Formula, Symmetry, System, measured, Functional, Remark, Result
Ba2ScTaO6, Amm2, -, -, SevenNet-0 (machine-learned potential), -, mean atomic volume 15 Å³ per atom
ZrSn2PtSe8, C2/m, -, -, MACE-MPA-0 (machine-learned potential), -, mean atomic volume 27 Å³ per atom
hcp nickel, -, spin-restricted, -, DFT (PBEsol), -, energy with respect to the ferromagnetically initialized state 53.73 meV per Ni atom
Sn2SbBr, P-6m2, -, -, DFT-LDA, -, Hill-averaged shear modulus GH 17.43 GPa; VRH Young's modulus 46.09 GPa; c11 56.45 GPa; c12 31.07 GPa; c13 36.50 GPa; c33 72.57 GPa
Hf2TiS6, -, "two-dimensional (2D) nanosheet, biaxial strain ε∥ = +1%", -, vdW-DF, -, computed bandgap 0.7 eV
K2SeBr6 (potassium hexabromoselenate), Fm-3m, +2% [110] uniaxial strain, -, PBEsol+D3(BJ), doubtful, mh* (harmonic average over directions) 0.842 m0
SnWS3Se, P3m1, -, -, rev-vdW-DF2, -, formation enthalpy -0.4 eV atom⁻¹
HfNbCN, R3m, -, -, DFT (r2SCAN), -, mean atomic volume 11 Å³ per atom
SnTiC2, R-3m, -3.6% biaxial strain in the (0001) plane, -, DFT (PBE), -, mean atomic volume 12 Å³ per atom
Ca2MoFeSi2, P-4m2, at p = 1.5 GPa, -, DFT (PBEsol), -, cell parameter a 3.906 Å; c 7.497 Å; crystallographic density Dx 4.184 g cm⁻³; mean NN distance 2.634 Å; shortest Ca–neighbor distance in the first coordination shell 2.946 Å; longest Ca bond length in the first coordination shell 3.213 Å
PtPdNi2Si2, P3m1, -, -, rSCAN, -, D(E) averaged from about 0.2 eV below to about 0.2 eV above EF 0.359 states/eV per atom
Ga2Al2AsSb3, Pm, -, -, DFT (r2SCAN), doubtful: it includes the strain energy of another functional's geometry, formation enthalpy -0.3 eV atom⁻¹
K3NaTe2O6, P-3, "ε_biax = -3.6% in the (0001) plane, all other strains zero", -, r2SCAN+D4, -, computed bandgap 3.9 eV
NaMnVF6, P4_2nm, +1% isotropic strain within the (001) plane, -, CHGNet 0.3.0 (machine-learned potential), -, mean atomic volume 14 Å³ per atom
Hf4S7Se, R3m, -, -, DFT-LDA, doubtful: it includes the strain energy of another functional's geometry, formation enthalpy -1.6 eV atom⁻¹
YSc4GaN6, Cm, -0.5% biaxial strain in the (100) plane, -, DFT (r2SCAN), -, cell parameter a 10.23 Å; lattice parameter b 4.536 Å; c 6.410 Å; crystallographic density Dx 4.991 g cm⁻³; mean NN distance 2.187 Å; shortest N–neighbor distance in the first coordination shell 2.146 Å
AgCu2Al3, P2/m, under +1.5% shear between [100] and [010], -, DFT (r2SCAN), -, mean NN distance 2.601 Å; shortest Ag–neighbor distance in the first coordination shell 2.634 Å; longest Ag bond length in the first coordination shell 2.841 Å
hexagonal iron selenide, P6_3/mmc, -, -, PW91, -, D(E) averaged from about 0.2 eV below to about 0.2 eV above EF 1.115 states/eV per atom; spin polarization ratio near the Fermi energy -40.97 %; maximum atom-resolved spin moment 2.287 μ_B
NaLi2F3, P2/m, -1% isotropic strain within the (010) plane, -, PET-MAD-S 1.6 (machine-learned potential), -, strain energy 0.816 meV atom⁻¹; mean in-plane stress σ∥ (positive = tensile) -1.354 GPa
Mn2PI, P-6m2, -, -, PET-OMat-S (machine-learned potential), not the ground state; without LO-TO splitting, ω_max(Γ) 269 1/cm
IrPt, R-3m, -, -, revTPSS, -, mean atomic volume 15 Å³ per atom
SrLa2NiO5, I4/mcm, -, -, PBE+U, -, formation enthalpy -3.0 eV atom⁻¹
LuS, F-43m, -, -, revPBE, -, D(E) averaged from about 0.2 eV below to about 0.2 eV above EF 0.468 states/eV per atom; average vF 6.102 10⁵ m/s
RuNiGe2, P2_1, -3% isotropic strain within the (010) plane, -, DFT (PBE), -, cell parameter a 4.613 Å; lattice parameter b 5.043 Å; c 4.667 Å; crystallographic density Dx 9.329 g cm⁻³; mean NN distance 2.412 Å; shortest Ru–neighbor distance in the first coordination shell 2.428 Å
InGaS2, -, two-dimensional (2D) nanosheet, -, MACE-MPA-0+D3(BJ) (machine-learned potential), -, formation enthalpy -0.6 eV atom⁻¹
P2WO8, Pnnm, -, -, RPBE, -, computed bandgap 1.6 eV
Na2PNO6, Pm, -, -, SevenNet-0 (machine-learned potential), without LO-TO splitting, ω_max(Γ) 1435 1/cm
IrNi, P4/mmm, -, -, DFT (r2SCAN), -, D(E) averaged from about 0.2 eV below to about 0.2 eV above EF 1.097 states/eV per atom; average vF 4.251 10⁵ m/s; Hill-averaged shear modulus GH 141.3 GPa; VRH Young's modulus 366.3 GPa; c11 487.5 GPa; c12 198.9 GPa
NbSiC2, P3m1, -, -, DFT (PBE), -, formation enthalpy 0.0 eV atom⁻¹
Ni2In-type calcium hydride, -, -, -, revPBE, doubtful: it includes the strain energy of another functional's geometry, energy difference ΔE with respect to the Pnma phase 63.08 meV atom⁻¹
InGaP2, P-4m2, lattice fixed to that of InGaAs2, -, DFT-LDA, -, lowest zone-center optical phonon frequency (negative if imaginary) 83.73 1/cm
α-cobalt, P6_3/mmc, -, "C44 75.3 GPa (hexagonal, single crystal, 298 K, adiabatic)", EAM (force field), -, c44 92.73 GPa